Simulation summary

According to the learned potential PET-OMATPES, at its own relaxed structure and not DFT's, Ba12Sr5CuU6O36 (P-1) has a mean atomic volume of the MLFF-optimized structure of 17.03 Å³/atom, a MLIP formation energy (MLIP-relaxed structures) of -3.275 eV/atom and a ΔE_MLIP vs. competing phases (all phases MLIP-relaxed) of 20 meV atom⁻¹.